Compound & Case & Functional & Remark & Quadrupole coupling C_Q of ⁷¹Ga [MHz] & Field-gradient asymmetry η \\
\hline
amorphous Ga$_2$O$_3$ & Ga atom (bonded to 5 O; 3.71 Å from the defect) at an O vacancy holding one H (charge +1; as H on metal; the missing O was bonded to 3 Ga; nearest metals Ga at 1.7 Å, Ga at 1.9 Å, Ga at 2.8 Å, Ga at 2.9 Å and Ga at 3.2 Å) & r2SCAN & such values missed their lab check; a learned potential made the glass & 17.8 & 0.33 \\